DFT results

| formula | symmetry | system | functional | remark | γ$_{surf}$ [J m-2] |
|---|---|---|---|---|---|
| Os$_3$WZr$_2$ | R-3m | (01-15) surface | r2SCAN meta-GGA | - | 2.78 |
| MgO$_4$Zn$_3$ | Cmcm | (1 1 0) surface | r2SCAN meta-GGA | - | 0.78 |
| B$_2$NbTa | Amm2 | (1 1 3) surface | r2SCAN meta-GGA | - | 3.50 |
| O$_2$Sr | P3$_1$21 | (20-25) surface | r2SCAN meta-GGA | perhaps lowered by a distortion | 0.52 |
| B$_4$BiLu$_2$O$_{12}$Sc | P1 | (0 1 0) surface | r2SCAN meta-GGA | - | 0.85 |
| Ba2Si3O8 | P21/c | (100) surface | r2SCAN meta-GGA | - | 0.80 |
| NiRh$_3$ | Pm-3m | (1 1 1) surface | r2SCAN meta-GGA | - | 2.07 |
| CuO$_3$Ti | Imm2 | (0 0 1) surface | r2SCAN+U | may be polar | 1.04 |
| Bi$_4$Sb$_3$Te | Pm | (1 1 1) surface | RPBE | - | 0.15 |
| Si5O(PO4)6 | R-3 | (01-12) surface | r2SCAN+rVV10 | - | 1.59 |
| CsIr2B2 | Fddd | (111) surface | r2SCAN+rVV10 | - | 0.56 |
| Ge$_5$Sc$_6$Se$_{18}$ | P-3m1 | (0001) surface | r2SCAN+rVV10 | - | 0.15 |